Simulation summary

When the ligand transfer F* + AlH(CH3)2 → H* + AlF(CH3)2, which hands H to a top Si atom (originally bonded to 3 O and 1 F) on α-cristobalite SiO₂(101) slab with a surface concentration of 4.9 F atoms per nm² (1.63 nm² cell) is calculated with HSE06-D3(BJ)//r²SCAN+rVV10 (remark: r2SCAN+rVV10 missed its lab check on barriers; a higher saddle may lie on the way), the intrinsic barrier from the adsorbed state is 0.18 eV, the transition state energy with respect to the separated reactants is -0.36 eV, the energy barrier of the back reaction from the adsorbed products is 0.68 eV and the Ea,overall (largest rise from any state to a later one, incl. desorption) is 0.53 eV.

When pseudomorphic Cu on clean cubic TaN(100) is calculated with rev-vdW-DF2 (remark: the same calculation in r2SCAN+rVV10 missed its lab check on wetting; depends on the slab's thickness, as the crystal is unstable; a layer relaxed to another structure in this method; includes a change of the substrate itself; a soft, vacancy-free slab, unlike the real crystal), the energy cost per atom of growing monolayer 2 from strain-free bulk metal is -0.42 eV.